Calculated properties

Calculations on BaAu<sub>6</sub>Al<sub>4</sub> in P1 with r2SCAN yield a density of states at the Fermi level with spin-orbit coupling of 0.27 per eV per atom.

With r2SCAN+rVV10 shifted to the HSE06 gap, we obtain for C<sub>3</sub>H<sub>7</sub>N<sub>11</sub>O<sub>2</sub> in Cc a calculated excess of the optical onset over the energy gap of 0.12 eV, a direct-transition absorption onset at α = 10 × 10⁴ cm⁻¹ of 2.43 eV, an α<sub>direct</sub> at λ = 589 nm of 0.00 per μm and a limiting efficiency of a 0.5-micrometre-thick solar cell based on the direct absorption spectrum of 9.7 %.

Calculations on Ba4Rh3C5 in C2/m with r2SCAN yield a Re ε<sub>r</sub> at 633 nm wavelength of 7.3 and a dielectric loss factor ε″ at 633 nm wavelength of 7.6.

Calculations on Cs<sub>2</sub>AgZn(SCN)<sub>5</sub> in Pmn2<sub>1</sub> with r2SCAN yield a formation enthalpy of -0.2 eV/atom.

With r2SCAN+rVV10, we obtain for CsK(OH)I in P2<sub>1</sub>/m an electron m* at 4° relative to the a axis of 0.36 m0 and a m<sub>e</sub>* perpendicular to that axis of 0.40 m0.

Calculations on K<sub>3</sub>In<sub>3</sub>SnS<sub>8</sub> in R-3m with r2SCAN+rVV10 yield an electric field gradient V<sub>zz</sub> at K of -2.39 ×10²¹ V/m², an asymmetry parameter η of the K EFG tensor of 0.48, an absolute value of the nuclear quadrupole coupling constant of potassium of 3.48 MHz, a frequency of the uppermost K NQR line of 1.80 MHz, an electric field gradient V<sub>zz</sub> at In of 1.92 ×10²¹ V/m² and an asymmetry parameter η of the In EFG tensor of 0.48.

Calculations on ULi$_{2}$K$_{2}$Se$_{4}$ in C2/m with r2SCAN+rVV10 yield a magnetic polarization J of 0.10 T.

With r2SCAN, we obtain for CaIrIn2 in Pnma a shortest Ir–In bond length of 2.72 Å and a shortest Ca–Ir bond length of 2.95 Å.